Simulation summary

a Si dangling bond (backed by three O) near the interface of SiO2 on Si(001) (model 3), 3.6 Å into the amorphous SiO2 from interface 2 / HSE06 (remark: one site in one model; this method missed its lab check) / isotropic part of the 29Si hyperfine tensor at the atom with the largest spin, charge state 0: -1170.3 MHz